Simulation summary

## β-Ga2O3 (space group C2/m) doped with 6.3×10²⁰ cm⁻³ V substituting for 1.67% of the Ga, ordered neutral dopants, site CN = 6 (O neighbors), undoped-host lattice (r2SCAN), w/o SOC
TASK on r²SCAN geometries results
remark: not checked against measurements
calculated mean energy of the third-lowest majority-spin V d level in the gap (above the valence band edge): 3.47 eV
calculated bottom of the third-lowest majority-spin V d level in the gap (above the valence band edge): 3.47 eV
calculated top of the third-lowest majority-spin V d level in the gap (above the valence band edge): 3.47 eV
filling of the third-lowest majority-spin V d level in the gap: 0.0 %
share on V of the third-lowest majority-spin V d level in the gap: 89 %